First-principles data

LDA predicts that the polar Pca2₁ phase of HfO$_{2}$ with 6.25 cat.% La and compensating vacancies on 1.56% of O sites (clamped to the polar phase's (001) plane at +2% biaxial strain, in its own lowest orientation, one quasi-random Hf30La2O63 cell) (remark: not checked against measurements) has a shortest edge of the pseudocubic cell of 4.942 Å, a middle edge of the pseudocubic cell of 5.103 Å and a longest edge of the pseudocubic cell of 5.315 Å.